We ran r2SCAN meta-GGA on a Ga atom (bonded to 5 O; to 6 O without the defect; 2.25 Å from the defect) at an O vacancy holding one H (charge -1; as H on metal; the missing O was bonded to 3 Ga; nearest metals Ga at 1.8 Å, Ga at 2.0 Å, Ga at 2.3 Å, In at 2.8 Å and Ga at 2.9 Å) in amorphous oxide with a metal composition of In:Ga:Zn = 1:4:1 (remark: not checked against measurements; a learned potential made the glass; metals trap two of the electrons, and in HSE06 such forms are almost never as stable as charge +1; includes a lasting rearrangement of the glass; without the cell's charged background, about 0.2 eV higher per unit of positive charge; with the core hole its sign may differ) and found that its initial-state Ga 1s core-level shift (CLS) from the mean Ga binding energy in the defect-free film is 0.47 eV and its Ga 1s binding energy shift in the initial-state approximation, relative to the same atom without the defect is 0.43 eV.
When interstitial arsenic in quartz-type germanium dioxide is calculated with DD-RSH-CAM (remark: a lower state may be missing; a further charge may be stable; this method missed its lab check), the q_min (lowest stable charge state) is -1 e.
We ran TASK on dinickel boride in I4/mcm, tetragonal (remark: not checked against measurements) and found that its spin-summed Fermi surface area is 39.7 Å⁻², its ⟨vF⟩ is 4.35 ×10⁵ m/s and its DOS at EF is 0.533 states/(eV atom).
We ran r2SCAN meta-GGA on Re at the (10-12)[1-210] symmetric tilt grain boundary in hcp Ru (substituting on the most compressed Ru site, one solute atom per 0.69 nm²) (remark: this method missed its lab check) and found that its solute binding energy relative to a substitutional site in bulk Ru, negative if bound is -0.02 eV.
We ran r2SCAN+rVV10 on the (1̄11) surface of m-phase (P21/c) ZrO₂ (bare, lowest termination found) (remark: not checked against measurements) and found that its surface energy is 1.36 J/m².
When 4-atom Mg nucleus on a Cu(111) substrate (lowest-energy 3D or upright configuration) is calculated with r2SCAN+rVV10, the closest Mg···Mg contact within the cluster is 3.00 Å, the closest contact with a surface Cu atom is 2.47 Å, the Σq_Bader over the cluster atoms is 2.65 e, the cluster net spin magnetic moment from Hirshfeld analysis is 0.0 Bohr magnetons and the E_adh, frozen free-cluster reference (positive = bound) is 5.31 eV.
When SiH4 adsorbed on bare rutile SnO2(110) (coverage 0.78 per nm², intact) is calculated with RPA+rSE@PBEsol//r2SCAN+rVV10 (remark: not checked against measurements; depends on the slab's thickness; at best metastable, as a reacted form is lower in r2SCAN+rVV10), the energy of adsorption, negative when adsorption is favorable is -0.49 eV.
When the gas-phase ion-pair formation e⁻ + Si(nPr)Cl → Si(nPr)⁺ + Cl⁻ + e⁻ is calculated with r2SCAN-D4//ωB97X-D3(BJ) (remark: not checked against measurements), the thermochemical reaction threshold ΔE(0 K) is 7.63 eV.